Simulation summary

Compound & Symmetry & System & Functional & Remark & Result \\
\hline
Cu5NiSn2 & Pmm2 & +2.4% uniaxial strain along [001] & GGA-PBEsol & doubtful & E(ε) − E(0) 2.190 meV/atom \\
InTe & No. 194 & +1.5% uniaxial deformation along [11$\bar{2}$0] & PET-OMAD-S+D3(BJ) (machine-learned potential) & - & E(ε) − E(0) 0.894 meV/atom; σ$_{uniaxial}$ (tensile > 0) 0.579 GPa \\
Fe$_{6}$Co$_{5}$Ni & No. 47 & +0.8% uniaxial deformation along [010] & EAM (force field) & - & E(ε) − E(0) 0.145 meV/atom; σ$_{uniaxial}$ (tensile > 0) 0.520 GPa \\
Pb2ZrTiO6 & P4mm & -1.5% biaxial strain in the (001) plane & PET-OMat-S (machine-learned potential) & - & E(ε) − E(0) 2.208 meV/atom; mean in-plane normal stress in the tension-positive convention -1.411 GPa \\
Al3As2Sb & Imm2 & +2.4% uniaxial strain along [100] & LDA & - & E(ε) − E(0) 4.253 meV/atom; σ$_{uniaxial}$ (tensile > 0) 2.319 GPa \\
Rb$_{2}$PdCl$_{4}$ & No. 123 & (001) plane strained biaxially by +2.4% & GGA-PBE & - & E(ε) − E(0) 1.470 meV/atom; mean in-plane normal stress in the tension-positive convention 0.482 GPa \\
cubic Li$_{2}$S & - & (001) plane strained biaxially by +1% & AM05 & - & E(ε) − E(0) 0.879 meV/atom; mean in-plane normal stress in the tension-positive convention 0.908 GPa \\
2H-AlP & - & +2% strain along the [1$\bar{1}$00] axis, no transverse cell relaxation & GGA-PBEsol & - & E(ε) − E(0) 3.808 meV/atom; σ$_{uniaxial}$ (tensile > 0) 2.955 GPa \\
zinc-blende BP & - & (111) plane strained biaxially by -3% & GFN1-xTB (tight binding) & - & E(ε) − E(0) 29.83 meV/atom; mean in-plane normal stress in the tension-positive convention -14.06 GPa \\
In$_{2}$GaAlAs$_{2}$P$_{2}$ & No. 25 & +1.5% [100]/[010] shear strain & PET-OMat-S (machine-learned potential) & - & E(ε) − E(0) 0.427 meV/atom; shearing stress (τ) 0.349 GPa \\
MoWO$_{6}$ & No. 99 & (001) plane strained biaxially by -0.8% & GGA-PBE & - & E(ε) − E(0) 2.243 meV/atom; mean in-plane normal stress in the tension-positive convention -2.947 GPa \\
CdTe & - & (111) plane strained biaxially by -1% & r²SCAN & - & E(ε) − E(0) 1.854 meV/atom; mean in-plane normal stress in the tension-positive convention -0.733 GPa \\
Li4ZrTiSi2O10 & P4mm & +2.4% biaxial strain in the (001) plane & rigid-ion Morse (force field) & - & E(ε) − E(0) 11.97 meV/atom; mean in-plane normal stress in the tension-positive convention 7.476 GPa \\
CoNi$_{6}$Cu & No. 123 & -0.8% uniaxial deformation along [001] & EAM (force field) & - & E(ε) − E(0) 0.280 meV/atom; σ$_{uniaxial}$ (tensile > 0) -1.003 GPa \\
GeSi$_{3}$ & No. 156 & (0001) plane strained biaxially by +1.2% & GGA-PBEsol & - & E(ε) − E(0) 3.909 meV/atom; mean in-plane normal stress in the tension-positive convention 2.472 GPa \\
MoNbAg2Al4 & Pmm2 & -0.8% biaxial strain in the (100) plane & PET-MAD-S 1.6 (machine-learned potential) & - & E(ε) − E(0) 1.287 meV/atom; mean in-plane normal stress in the tension-positive convention -1.698 GPa \\